Simulation summary

cubic Eu4Se3S [Pm-3m] was studied in PW91 (remark: doubtful: it includes the strain energy of another functional's geometry), where its mixing enthalpy with respect to Fm-3m EuS and Fm-3m EuSe equals 12.42 meV atom⁻¹.

cubic Eu4SeS3 [Pm-3m] was studied in DFT-PBE (remark: doubtful: it includes the strain energy of another functional's geometry), where its mixing enthalpy with respect to Fm-3m EuS and Fm-3m EuSe equals 12.42 meV atom⁻¹.